We ran PBE on the (110) MnFeNi2 surface (P4mm, #99) (d_slab = 5.2 Å) and found that its theoretical VBM–CBM gap is 0.00 eV. We ran HSE06@PBE on the (110) surface of zinc-blende CdTe (F-43m) (11.7 Å film) and found that its theoretical VBM–CBM gap is 1.87 eV. Experiment gives bulk CdTe (zinc blende, F-43m) a band gap of 1.5 eV.